r2SCAN+rVV10 gives a Sn substitutional on Pb in rock-salt lead selenide [#225] a tin Bader net charge at a total defect charge of 0 of 0.96 e. r2SCAN+rVV10 gives a top Sn atom (originally bonded to 5 O and 1 F) carrying 2 NH2 (the surface has 2 F fewer) on fluorinated rutile SnO2(110), with 9.3 F per nm² (1.29 nm² cell) (remark: a state may be metastable; sensitive to the slab's thickness) a Bader charge of the Sn atom of 2.45 e, a total net charge on the ligands (Bader) of -0.93 e, a Δz of the Sn atom (positive outward) of 0.04 angstrom, a d_min(Sn–surface) of 1.99 angstrom and a remaining surface coordination of the Sn atom, ligands excluded of 4. r2SCAN+rVV10 gives a top Sn atom (originally bonded to 6 F) carrying 2 N2H4 on (001) SnF4 (1.65 nm² surface cell) a Bader charge of the Sn atom of 2.62 e, a total net charge on the ligands (Bader) of 0.67 e, a Δz of the Sn atom (positive outward) of 1.40 angstrom, a d_min(Sn–surface) of 2.04 angstrom and a remaining surface coordination of the Sn atom, ligands excluded of 2. r2SCAN+rVV10 predicts that a Sn substitutional on Te in α-bismuth telluride (Wyckoff position 6c, coordinated by 3 Bi and 2 Te at 3.36 Å on average) has a tin Bader net charge at a total defect charge of 0 of 0.24 e, a tin Bader net charge at a total defect charge of -1 of 0.18 e and a tin Bader net charge at a total defect charge of -2 of 0.11 e.